{"compound": "PdFe5B2", "space_group": "Immm", "method": "DFT-HSE06", "remark": "doubtful: it relaxed to a cell whose proportions differ from the given one's by over 8%", "electronic DOS in a window of about ±0.2 eV centered on the Fermi energy [states/eV per atom]": 0.266, "near-E_F spin polarization [%]": -24.38, "maximum site-projected spin moment [Bohr magnetons]": 3.046}
{"compound": "Na2AgAuSe2", "space_group": "P-6m2", "method": "DFT-PBEsol", "electronic DOS in a window of about ±0.2 eV centered on the Fermi energy [states/eV per atom]": 0.040, "single-crystal elastic constant C11 [GPa]": 92.29, "single-crystal elastic constant C12 [GPa]": 92.66, "single-crystal elastic constant C13 [GPa]": 16.45, "single-crystal elastic constant C33 [GPa]": 28.09, "single-crystal elastic constant C44 [GPa]": 9.22}
{"compound": "neptunium iridium silicide NpIr₂Si₂", "space_group": "No. 129", "system": "+2.25% uniaxial deformation along [001]", "method": "DFT-r2SCAN", "remark": "not the ground state", "electronic DOS in a window of about ±0.2 eV centered on the Fermi energy [states/eV per atom]": 0.758, "near-E_F spin polarization [%]": 42.46, "maximum site-projected spin moment [Bohr magnetons]": 3.476, "strain energy [meV/atom]": 5.564, "applied uniaxial stress (σ > 0 for tension) [GPa]": 4.636}
{"compound": "yttrium palladium silicide YPdSi", "space_group": "No. 194", "method": "DFT-HSE06", "electronic DOS in a window of about ±0.2 eV centered on the Fermi energy [states/eV per atom]": 0.675, "Hill-averaged shear modulus G_H [GPa]": 38.98, "VRH-averaged elastic modulus E [GPa]": 102.9, "single-crystal elastic constant C11 [GPa]": 207.9, "single-crystal elastic constant C12 [GPa]": 99.04, "single-crystal elastic constant C13 [GPa]": 90.25}
{"compound": "Nb₅Mo₃ intermetallic", "space_group": "No. 123", "method": "SCAN", "remark": "doubtful: the k-mesh, or the interpolation on it, may be too coarse", "electronic DOS in a window of about ±0.2 eV centered on the Fermi energy [states/eV per atom]": 0.802}
{"compound": "I", "space_group": "I4/mmm", "method": "rVV10", "electronic DOS in a window of about ±0.2 eV centered on the Fermi energy [states/eV per atom]": 0.513}
{"compound": "Mg₂Y₃ intermetallic", "space_group": "No. 123", "system": "under an applied pressure of 6 GPa", "method": "DFT-PBEsol", "electronic DOS in a window of about ±0.2 eV centered on the Fermi energy [states/eV per atom]": 1.135}
{"compound": "LuNiIn₂ intermetallic", "space_group": "No. 63", "system": "-1.2% biaxial strain parallel to (001)", "method": "DFT-PBEsol", "electronic DOS in a window of about ±0.2 eV centered on the Fermi energy [states/eV per atom]": 0.433, "strain energy [meV/atom]": 2.045, "mean in-plane normal stress in the tension-positive convention [GPa]": -1.367}